{"formula": "tetragonal AgInGeSe₄", "sg": "I4̄, No. 82", "case": "uniaxially strained by +1% along [001]", "xc": "PBEsol", "V/N [Å³ per atom]": 25.5}
{"formula": "tetragonal Mg₅PdIn", "sg": "P4/mmm, No. 123", "xc": "r2SCAN-L", "V/N [Å³ per atom]": 20.9}